Simulation summary

At the HSE12s level, substitutional gallium on the zinc site (site 1 of 3) in RhPd4Zn5 (P4/mmm, no. 123) (1 in 20) shows an electronic DOS in a window of about ±0.4 eV centered on the Fermi energy of 0.214 states/eV per atom. According to r²SCAN+SOC, substitutional zirconium on the hafnium site in HfRu2FeC (P2/m, no. 10) (1 in 6) has an electronic DOS in a window of about ±0.4 eV centered on the Fermi energy of 0.432 states/eV per atom. According to r²SCAN+D3(BJ), SrMg2Cu2Sn2 (R-3m, no. 166) has an electronic DOS in a window of about ±0.4 eV centered on the Fermi energy of 0.224 states/eV per atom. At the r²SCAN level, Zn substituting for Ga in Zr4GaAl (P4/mcc) (1 in 4) shows an electronic DOS in a window of about ±0.4 eV centered on the Fermi energy of 1.114 states/eV per atom. According to HISS, neutral antisite tin on the iridium sublattice (4-fold site) in BaIr2GaSn (P4/nmm, no. 129) (30-atom cell) has an electronic DOS in a window of about ±0.4 eV centered on the Fermi energy of 0.397 states/eV per atom. At the r²SCAN level, Zr6AuSn2 (P31m) shows an electronic DOS in a window of about ±0.4 eV centered on the Fermi energy of 0.895 states/eV per atom. According to PBEsol, neutral antisite hafnium on the aluminum sublattice (13-fold site) in HfRh2Al5 (I4/mmm, no. 139) (40-atom cell) has an electronic DOS in a window of about ±0.4 eV centered on the Fermi energy of 0.388 states/eV per atom. At the r²SCAN level, a neutral vacant chromium site in Ca3CrN3 (Cmcm, no. 63) (28-atom cell) shows an electronic DOS in a window of about ±0.4 eV centered on the Fermi energy of 0.145 states/eV per atom, a cell spin magnetic moment of 0.000 Bohr magnetons and a highest spin moment of any atom of 0.000 Bohr magnetons. At the HSE06 level, V3Mo5N8 (P-3m1, no. 164) shows an electronic DOS in a window of about ±0.4 eV centered on the Fermi energy of 0.383 states/eV per atom. According to PBEsol, MgLaPt2Al2 (P-3m1, no. 164) has an electronic DOS in a window of about ±0.4 eV centered on the Fermi energy of 0.582 states/eV per atom. According to r²SCAN+SOC, substitutional zirconium on the indium site in Ni3Sn-type Ti3In (25% Zr) has an electronic DOS in a window of about ±0.4 eV centered on the Fermi energy of 1.110 states/eV per atom. At the OFR2 level, substitutional iron on the cobalt site (next to 9 Co and 3 Cu) in Co4Ag5Cu3 (P3m1, no. 156) (25% Fe) shows an electronic DOS in a window of about ±0.4 eV centered on the Fermi energy of 0.657 states/eV per atom, a spin polarisation near the Fermi level of -54.36 %, a cell spin magnetic moment of 8.003 Bohr magnetons and a highest spin moment of any atom of 2.720 Bohr magnetons. According to r²SCAN+SOC, substitutional scandium on the titanium site in MgTiCu4In2 (P4/mmm, no. 123) (1 in 4) has an electronic DOS in a window of about ±0.4 eV centered on the Fermi energy of 0.329 states/eV per atom. At the PBEsol level, substitutional scandium on the titanium site in TiTaAl4 (Cmcm, no. 63) (1 in 6) shows an electronic DOS in a window of about ±0.4 eV centered on the Fermi energy of 0.424 states/eV per atom. At the r²SCAN level, a neutral vacant nickel site (12-fold site) in LaNi6Si4 (P-6m2, no. 187) (33-atom cell) shows an electronic DOS in a window of about ±0.4 eV centered on the Fermi energy of 0.559 states/eV per atom. At the vdW-DF-cx level, Y2ScNiZn2 (P2/m, no. 10) shows an electronic DOS in a window of about ±0.4 eV centered on the Fermi energy of 0.765 states/eV per atom. At the r²SCAN+SOC level, substitutional gold on the iridium site in Y2IrSi (C2, no. 5) (1 in 7) shows an electronic DOS in a window of about ±0.4 eV centered on the Fermi energy of 0.696 states/eV per atom. At the PBEsol level, Ge8Si5C3 (Cm, no. 8) shows an electronic DOS in a window of about ±0.4 eV centered on the Fermi energy of 0.154 states/eV per atom. At the PBEsol level, a neutral Hf-on-Nb antisite in HfTa4Nb2C7 (P-1) (28-atom cell) shows an electronic DOS in a window of about ±0.4 eV centered on the Fermi energy of 0.293 states/eV per atom. At the HSE06 level, Sc6Al2N (Fm-3m, no. 225) shows an electronic DOS in a window of about ±0.4 eV centered on the Fermi energy of 0.710 states/eV per atom. According to MVS, Ba2Mg6Sn3 (P-62m, no. 189) has an electronic DOS in a window of about ±0.4 eV centered on the Fermi energy of 0.302 states/eV per atom. According to HSE06, Mn5ZnGa4 (P4/mmm, no. 123) has an electronic DOS in a window of about ±0.4 eV centered on the Fermi energy of 0.317 states/eV per atom, a spin polarisation near the Fermi level of -12.72 % and a highest spin moment of any atom of 4.342 Bohr magnetons. At the r²SCAN+rVV10 level, substitutional manganese on the titanium site in Ti2In5 (P4/mbm, no. 127) (1 in 8) (remark: doubtful: the cells may be in different spin or electronic states, so their differences needn't come from the stated change) shows an electronic DOS in a window of about ±0.4 eV centered on the Fermi energy of 0.485 states/eV per atom and a cell spin magnetic moment of 0.226 Bohr magnetons. According to MS-B86bl, NiSeS (P2_13, no. 198) has an electronic DOS in a window of about ±0.4 eV centered on the Fermi energy of 0.687 states/eV per atom. According to HSEsol, a neutral vacant nitrogen site in TiV2N (P4/nmm, no. 129) (32-atom cell) has an electronic DOS in a window of about ±0.4 eV centered on the Fermi energy of 0.642 states/eV per atom. At the HISS level, Sb substituting for Nb (5-fold site) in Ba2Nb5O9 (P4/mmm) (1 in 10) shows an electronic DOS in a window of about ±0.4 eV centered on the Fermi energy of 0.144 states/eV per atom. According to r²SCAN+SOC, a neutral Al interstitial in ZrTa3Al2C2 (P3m1) (32-atom cell) has an electronic DOS in a window of about ±0.4 eV centered on the Fermi energy of 0.284 states/eV per atom. According to r²SCAN, neutral antisite manganese on the silicon sublattice in MnFeSi2 (P4/mmm, no. 123) (32-atom cell) (remark: doubtful: the cells may be in different spin or electronic states, so their differences needn't come from the stated change) has an electronic DOS in a window of about ±0.4 eV centered on the Fermi energy of 0.433 states/eV per atom. According to PBEsol, substitutional cobalt on the nickel site in Mo2RuNi (P4/mmm, no. 123) (1 in 8) has an electronic DOS in a window of about ±0.4 eV centered on the Fermi energy of 0.709 states/eV per atom. At the PBEsol level, substitutional gold on the platinum site in Nb7Pt (R-3m, no. 166) (1 in 4) shows an electronic DOS in a window of about ±0.4 eV centered on the Fermi energy of 0.829 states/eV per atom. According to PBEsol, Ti2TaGe2 (P4/mbm, no. 127) has an electronic DOS in a window of about ±0.4 eV centered on the Fermi energy of 0.487 states/eV per atom, a shear modulus (VRH average) of 102.9 GPa, a Young's modulus (Voigt–Reuss–Hill average) of 255.8 GPa, a c11 of 323.6 GPa, a c12 of 113.2 GPa and a c13 of 102.8 GPa. At the PBEsol level, In2VFCl4 (P4/mmm, no. 123) shows an electronic DOS in a window of about ±0.4 eV centered on the Fermi energy of 0.364 states/eV per atom, a spin polarisation near the Fermi level of 99.53 % and a highest spin moment of any atom of 1.870 Bohr magnetons.